Calculated properties

amorphous In-Ga-Zn-O (In:Ga:Zn = 1:3:2), O atom (bonded to 1 In, 1 Ga and 1 Zn; to 2 In and 1 Ga without the defect; 3.60 Å from the defect) at an O vacancy (charge 0; the missing O was bonded to 2 In, 1 Ga and 1 Zn; nearest metals In at 1.8 Å, Zn at 1.9 Å, In at 2.3 Å, Zn at 3.2 Å and Ga at 3.2 Å); r2SCAN (remark: such values missed their lab check; a learned potential made the glass; includes a lasting rearrangement of the glass); quadrupole coupling C_Q of ¹⁷O: 3.69 MHz; field-gradient asymmetry η: 0.65
amorphous In-Ga-Zn-O (In:Ga:Zn = 2:3:1), O atom (bonded to 3 In and 1 Ga; 2.84 Å from the defect) at an O vacancy (charge +2; the missing O was bonded to 2 In, 1 Ga and 1 Zn; nearest metals In at 2.1 Å, Ga at 2.2 Å, In at 2.3 Å, Zn at 2.6 Å and In at 3.2 Å); HSE06 on r2SCAN geometries (remark: such values missed their lab check; a learned potential made the glass); quadrupole coupling C_Q of ¹⁷O: 2.73 MHz
a-GaZnO (Ga:Zn = 2:1), O atom (bonded to 2 Ga and 1 Zn; 3.13 Å from the defect) at interstitial H (charge +1; as a hydroxyl; nearest metals Ga at 2.3 Å, Zn at 2.6 Å, Zn at 2.6 Å, Ga at 3.1 Å and Zn at 3.1 Å); HSE06 on r2SCAN geometries (remark: such values missed their lab check; a learned potential made the glass); quadrupole coupling C_Q of ¹⁷O: 3.83 MHz
a-InGaO (In:Ga = 2:1), O atom (of a hydroxyl; neighbours Ga at 1.90 Å (which has 5 O), In at 2.08 Å (5 O); H at 0.987 Å; 0.99 Å from the defect) at interstitial H (charge +1; as a hydroxyl; nearest metals Ga at 2.5 Å, In at 2.7 Å, In at 2.8 Å, Ga at 3.1 Å and In at 3.1 Å); LAK on r2SCAN geometries (remark: such values missed their lab check; a learned potential made the glass; includes a lasting rearrangement of the glass); quadrupole coupling C_Q of ¹⁷O: 6.91 MHz; field-gradient asymmetry η: 0.76
amorphous In-Ga-Zn oxide (In:Ga:Zn = 1:3:6), O atom (bonded to 1 In and 3 Zn; 2.76 Å from the defect) at interstitial H (charge -1; as a hydroxyl; nearest metals Ga at 2.5 Å, Zn at 2.5 Å, In at 3.0 Å, In at 3.0 Å and Ga at 3.0 Å); LAK on r2SCAN geometries (remark: such values missed their lab check; a learned potential made the glass; it may ionize in a larger cell; metals trap two of the electrons, and in HSE06 such forms are almost never as stable as charge +1); quadrupole coupling C_Q of ¹⁷O: -2.03 MHz
In2O3 in the amorphous phase, O atom (bonded to 3 In at 2.08 to 2.17 Å), non-defective cell, melt-quench realization 7; r2SCAN (remark: such values missed their lab check; a learned potential made the glass); quadrupole coupling C_Q of ¹⁷O: 5.48 MHz; field-gradient asymmetry η: 0.33
amorphous In-Ga-Zn-O (In:Ga:Zn = 1:2:1), O atom (bonded to 1 In, 1 Ga and 2 Zn at 1.96 to 2.20 Å), non-defective cell, melt-quench realization 8; HSE06 on r2SCAN geometries (remark: such values missed their lab check; a learned potential made the glass; the sign means little, as η is near 1); quadrupole coupling C_Q of ¹⁷O: 2.47 MHz
amorphous In-Ga-Zn-O (In:Ga:Zn = 3:2:1), O atom (bonded to 1 In, 1 Ga and 1 Zn; 2.63 Å from the defect) at an O vacancy holding one H (charge +1; as H on metal; the missing O was bonded to 1 In and 2 Ga; nearest metals Ga at 1.7 Å, Ga at 2.1 Å, In at 2.5 Å, Ga at 3.0 Å and Zn at 3.6 Å); r2SCAN (remark: such values missed their lab check; a learned potential made the glass); quadrupole coupling C_Q of ¹⁷O: 5.90 MHz; field-gradient asymmetry η: 0.12
amorphous In-Ga-Zn oxide (In:Ga:Zn = 5:1:3), O atom (bonded to 4 In; 3.52 Å from the defect) at an O vacancy holding one H (charge -1; as H on metal; the missing O was bonded to 4 In; nearest metals In at 1.8 Å, In at 1.9 Å, In at 2.1 Å, In at 2.8 Å and Ga at 3.7 Å); HSE06 on r2SCAN geometries (remark: such values missed their lab check; a learned potential made the glass; it may ionize in a larger cell; metals trap two of the electrons, and in HSE06 such forms are almost never as stable as charge +1); quadrupole coupling C_Q of ¹⁷O: -3.57 MHz
Ga2O3 in the amorphous phase, O atom (bonded to 3 Ga at 1.87 to 1.93 Å), non-defective cell, melt-quench realization 7; r2SCAN (remark: such values missed their lab check; a learned potential made the glass); quadrupole coupling C_Q of ¹⁷O: 5.09 MHz; field-gradient asymmetry η: 0.31
amorphous In-Ga-Zn oxide (In:Ga:Zn = 1:4:1), O atom (bonded to 1 In and 2 Ga; 2.70 Å from the defect) at an O vacancy (charge 0; the missing O was bonded to 1 In, 1 Ga and 1 Zn; nearest metals In at 2.3 Å, Zn at 2.3 Å, Ga at 2.6 Å, Ga at 2.6 Å and Zn at 3.2 Å); r2SCAN (remark: such values missed their lab check; a learned potential made the glass; it may ionize in a larger cell; includes a lasting rearrangement of the glass); quadrupole coupling C_Q of ¹⁷O: 4.83 MHz; field-gradient asymmetry η: 0.65
a-GaZnO (Ga:Zn = 1:1), O atom (bonded to 1 Ga and 3 Zn; 3.87 Å from the defect) at an O vacancy holding one H (charge +1; as H on metal; the missing O was bonded to 1 Ga and 3 Zn; nearest metals Zn at 1.7 Å, Zn at 2.0 Å, Ga at 2.1 Å, Zn at 2.9 Å and Ga at 3.4 Å); r2SCAN (remark: such values missed their lab check; a learned potential made the glass); quadrupole coupling C_Q of ¹⁷O: -4.10 MHz; field-gradient asymmetry η: 0.27
amorphous In-Ga-Zn-O (In:Ga:Zn = 2:1:1), O atom (bonded to 1 In, 1 Ga and 1 Zn; 3.74 Å from the defect) at an O vacancy holding one H (charge -1; as H on metal; the missing O was bonded to 1 In, 1 Ga and 1 Zn; nearest metals Ga at 1.5 Å, In at 1.8 Å, Zn at 2.1 Å, In at 3.6 Å and In at 3.6 Å); r2SCAN (remark: such values missed their lab check; a learned potential made the glass; it may ionize in a larger cell; metals trap two of the electrons, and in HSE06 such forms are almost never as stable as charge +1); quadrupole coupling C_Q of ¹⁷O: 4.26 MHz; field-gradient asymmetry η: 0.44
amorphous In-Zn oxide (In:Zn = 5:1), O atom (bonded to 3 In and 1 Zn; 3.89 Å from the defect) at an O vacancy with one H 4.1 Å away (charge +1; as H on metal; the missing O was bonded to 4 In; the metals nearest to the vacant site are In at 2.2 Å, In at 2.3 Å, In at 2.5 Å, In at 2.7 Å and Zn at 2.9 Å); r2SCAN (remark: such values missed their lab check; a learned potential made the glass); quadrupole coupling C_Q of ¹⁷O: 1.82 MHz; field-gradient asymmetry η: 0.66
a-GaZnO (Ga:Zn = 1:2), O atom (bonded to 1 Ga and 2 Zn; 3.73 Å from the defect) at an O vacancy (charge +2; the missing O was bonded to 1 Ga and 2 Zn; nearest metals Ga at 1.9 Å, Zn at 2.6 Å, Zn at 3.0 Å, Ga at 3.0 Å and Zn at 3.6 Å); HSE06 on r2SCAN geometries (remark: such values missed their lab check; a learned potential made the glass); quadrupole coupling C_Q of ¹⁷O: 5.37 MHz
a-GaZnO (Ga:Zn = 1:5), O atom (bonded to 4 Zn; 3.86 Å from the defect) at an O vacancy (charge 0; the missing O was bonded to 4 Zn; nearest metals Zn at 1.5 Å, Zn at 1.8 Å, Zn at 1.9 Å, Zn at 2.5 Å and Zn at 3.3 Å); LAK on r2SCAN geometries (remark: such values missed their lab check; a learned potential made the glass); quadrupole coupling C_Q of ¹⁷O: 2.08 MHz
amorphous In-Ga oxide (In:Ga = 1:2), O atom (bonded to 3 In and 1 Ga; 3.66 Å from the defect) at an O vacancy holding two H (charge 0; as two H on metals; the missing O was bonded to 3 Ga; nearest metals Ga at 1.9 Å, Ga at 2.3 Å, Ga at 2.4 Å, Ga at 2.9 Å and Ga at 3.0 Å); LAK on r2SCAN geometries (remark: such values missed their lab check; a learned potential made the glass); quadrupole coupling C_Q of ¹⁷O: 1.52 MHz
amorphous In-Ga oxide (In:Ga = 1:5), O atom (of a hydroxyl; neighbours Ga at 1.90 Å (which has 4 O), In at 2.27 Å (6 O), In at 2.35 Å (6 O); H at 0.972 Å; 0.97 Å from the defect) at interstitial H (charge +1; as a hydroxyl; nearest metals Ga at 2.3 Å, In at 2.6 Å, Ga at 2.7 Å, In at 2.9 Å and In at 2.9 Å); r2SCAN (remark: such values missed their lab check; a learned potential made the glass); quadrupole coupling C_Q of ¹⁷O: -6.57 MHz; field-gradient asymmetry η: 0.86
amorphous In-Ga-Zn-O (In:Ga:Zn = 1:1:2), O atom (bonded to 1 Ga and 2 Zn; 3.17 Å from the defect) at an O vacancy (charge +2; the missing O was bonded to 2 In, 1 Ga and 1 Zn; nearest metals In at 2.3 Å, Zn at 2.5 Å, Ga at 2.8 Å, In at 2.8 Å and Ga at 3.0 Å); HSE06 on r2SCAN geometries (remark: such values missed their lab check; a learned potential made the glass; the sign means little, as η is near 1); quadrupole coupling C_Q of ¹⁷O: -5.10 MHz
amorphous In-Zn oxide (In:Zn = 1:2), O atom (bonded to 3 In and 1 Zn at 2.00 to 2.20 Å), defect-free, quenched sample 4; HSE06 on r2SCAN geometries (remark: such values missed their lab check; a learned potential made the glass; the sign means little, as η is near 1); quadrupole coupling C_Q of ¹⁷O: 2.09 MHz
amorphous In-Ga-Zn-O (In:Ga:Zn = 4:1:1), O atom (bonded to 4 In at 2.11 to 2.21 Å), non-defective cell, melt-quench realization 5; HSE06 on r2SCAN geometries (remark: such values missed their lab check; a learned potential made the glass); quadrupole coupling C_Q of ¹⁷O: 2.35 MHz
amorphous Ga-Zn oxide (Ga:Zn = 5:1), O atom (bonded to 3 Ga; 3.43 Å from the defect) at interstitial H (charge -1; as a hydroxyl; nearest metals Zn at 2.5 Å, Ga at 2.5 Å, Ga at 2.5 Å, Ga at 2.6 Å and Ga at 2.8 Å); HSE06 on r2SCAN geometries (remark: such values missed their lab check; a learned potential made the glass; metals trap two of the electrons; includes a lasting rearrangement of the glass); quadrupole coupling C_Q of ¹⁷O: 4.88 MHz
amorphous InGaZnO4 cooled from the melt at 270 K/ps, O atom (bonded to 4 Zn; 2.61 Å from the defect) at an O vacancy with one H 4.0 Å away (charge -1; as H on metal; the missing O was bonded to 2 In and 1 Ga; the metals nearest to the vacant site are Zn at 1.7 Å, In at 2.0 Å, In at 2.5 Å, Zn at 3.0 Å and Ga at 3.5 Å); LAK on r2SCAN geometries (remark: such values missed their lab check; a learned potential made the glass; it may ionize in a larger cell; metals trap two of the electrons, and in HSE06 such forms are almost never as stable as charge +1); quadrupole coupling C_Q of ¹⁷O: -2.65 MHz
a-InZnO (In:Zn = 2:1), O atom (bonded to 4 In; 2.81 Å from the defect) at an O vacancy (charge 0; the missing O was bonded to 3 In; nearest metals In at 1.3 Å, In at 1.7 Å, In at 3.4 Å, Zn at 3.5 Å and In at 3.5 Å); LAK on r2SCAN geometries (remark: such values missed their lab check; a learned potential made the glass; the structure isn't a minimum in HSE06; it may ionize in a larger cell; includes a lasting rearrangement of the glass); quadrupole coupling C_Q of ¹⁷O: 2.76 MHz
amorphous In-Ga-Zn-O (In:Ga:Zn = 5:1:6), O atom (bonded to 2 In and 2 Zn; 3.39 Å from the defect) at interstitial H (charge -1; as a hydroxyl; nearest metals Zn at 2.4 Å, Zn at 2.4 Å, Zn at 2.4 Å, Ga at 2.6 Å and In at 2.7 Å); HSE06 on r2SCAN geometries (remark: such values missed their lab check; a learned potential made the glass; it may ionize in a larger cell; metals trap two of the electrons, and in HSE06 such forms are almost never as stable as charge +1; includes a lasting rearrangement of the glass); quadrupole coupling C_Q of ¹⁷O: -2.49 MHz
amorphous In-Ga-Zn oxide (In:Ga:Zn = 2:1:3), O atom (bonded to 2 In, 1 Ga and 1 Zn; 3.13 Å from the defect) at an O vacancy holding one H (charge -1; as H on metal; the missing O was bonded to 1 In, 1 Ga and 1 Zn; nearest metals Zn at 1.7 Å, Ga at 1.7 Å, In at 2.3 Å, In at 2.8 Å and Zn at 3.2 Å); LAK on r2SCAN geometries (remark: such values missed their lab check; a learned potential made the glass; it may ionize in a larger cell; metals trap two of the electrons, and in HSE06 such forms are almost never as stable as charge +1); quadrupole coupling C_Q of ¹⁷O: -1.54 MHz
amorphous In-Ga-Zn-O (In:Ga:Zn = 10:1:1), O atom (bonded to 2 In and 1 Ga; 3.66 Å from the defect) at an O vacancy holding one H (charge -1; as H on metal; the missing O was bonded to 4 In; nearest metals In at 2.0 Å, In at 2.5 Å, In at 2.5 Å, Ga at 2.7 Å and In at 3.2 Å); HSE06 on r2SCAN geometries (remark: such values missed their lab check; a learned potential made the glass; it may ionize in a larger cell; metals trap two of the electrons, and in HSE06 such forms are almost never as stable as charge +1; includes a lasting rearrangement of the glass); quadrupole coupling C_Q of ¹⁷O: 4.77 MHz
a-InZnO (In:Zn = 1:5), O atom (bonded to 2 In and 2 Zn at 1.98 to 2.18 Å), non-defective cell, melt-quench realization 3; r2SCAN (remark: such values missed their lab check; a learned potential made the glass); quadrupole coupling C_Q of ¹⁷O: -1.08 MHz; field-gradient asymmetry η: 0.79
amorphous In-Ga-Zn-O (In:Ga:Zn = 1:1:4), O atom (bonded to 2 In and 2 Zn; 3.18 Å from the defect) at an O vacancy with one H 3.8 Å away (charge -1; as H on metal; the missing O was bonded to 1 In, 1 Ga and 2 Zn; the metals nearest to the vacant site are Zn at 1.6 Å, In at 1.6 Å, Zn at 2.1 Å, Zn at 2.4 Å and Ga at 2.9 Å); LAK on r2SCAN geometries (remark: such values missed their lab check; a learned potential made the glass; it may ionize in a larger cell; metals trap two of the electrons, and in HSE06 such forms are almost never as stable as charge +1); quadrupole coupling C_Q of ¹⁷O: 4.45 MHz
amorphous In-Ga-Zn-O (In:Ga:Zn = 3:1:2), O atom (bonded to 1 In, 1 Ga and 1 Zn; 2.73 Å from the defect) at an O vacancy with one H 2.1 Å away (charge -1; as H on metal; the missing O was bonded to 3 In; the metals nearest to the vacant site are In at 1.8 Å, In at 2.1 Å, In at 2.5 Å, In at 3.7 Å and In at 3.7 Å); HSE06 on r2SCAN geometries (remark: such values missed their lab check; a learned potential made the glass; the structure isn't a minimum in HSE06; it may ionize in a larger cell; metals trap two of the electrons, and in HSE06 such forms are almost never as stable as charge +1; the sign means little, as η is near 1); quadrupole coupling C_Q of ¹⁷O: 4.71 MHz
a-InGaO (In:Ga = 1:1), O atom (bonded to 4 In; to 3 In without the defect; 3.73 Å from the defect) at interstitial H (charge -1; as a hydroxyl; nearest metals Ga at 2.4 Å, In at 2.5 Å, In at 2.6 Å, Ga at 2.6 Å and Ga at 2.8 Å); HSE06 on r2SCAN geometries (remark: such values missed their lab check; a learned potential made the glass; it may ionize in a larger cell; metals trap two of the electrons, and in HSE06 such forms are almost never as stable as charge +1; includes a lasting rearrangement of the glass); quadrupole coupling C_Q of ¹⁷O: -3.57 MHz
a-InGaO (In:Ga = 3:1), O atom (neighbours In at 2.08 Å (which has 6 O), In at 2.09 Å (6 O), In at 2.19 Å (6 O); 2.63 Å from the defect) at interstitial H (charge -1; as H on metal; nearest metals In at 1.8 Å, Ga at 2.1 Å, In at 2.7 Å, In at 2.9 Å and In at 3.3 Å); HSE06 on r2SCAN geometries (remark: such values missed their lab check; a learned potential made the glass; usually not the lowest form at this charge); quadrupole coupling C_Q of ¹⁷O: -4.03 MHz; field-gradient asymmetry η: 0.65